Simulation summary

formula & system & theory & remark & result \\
\hline
Cl-atom loss on electron ionization of gaseous ZrHCl2 (products: ZrHCl⁺ + Cl + 2 e⁻) & - & ωB97M-V//ωB97X-D3(BJ) & not checked against measurements & thermodynamic threshold energy at 0 K 12.36 eV \\
gas-phase reaction Y(SiMe3)3 → Y(SiMe3)2 + SiMe3 & - & a collision-limit estimate on ωB97M(2)//PBE0-D3(BJ) & not checked against measurements & maximum possible log10 k∞ at 200 °C, k∞ in s⁻¹ -4.9; maximum possible log10 k∞ at 300 °C, k∞ in s⁻¹ -0.6; maximum possible log10 k∞ at 400 °C, k∞ in s⁻¹ 2.5 \\
gaseous Si(NHtBu)2 & name: bis(tert-butylamido)silicon & ωB97X-D3(BJ) & - & zero-point vibrational energy 7.603 eV \\
bare NiAl(110) surface & surface Al atom (bonded to 6 Ni and 4 Al, and to C of the adsorbate; level with the adsorbate-free surface's top heavy atom; one of 2 alike) beside intact adsorbed CF, θ = 1.08 nm⁻² & r2SCAN ΔSCF on r2SCAN+rVV10 geometries & its lab check passed, but had no case like this; its calibration, in a metal, may not carry over; at best metastable, as a reacted form is lower & EB(Al 2p3/2) (EF = 0, calibrated to one experimental line) 72.53 eV \\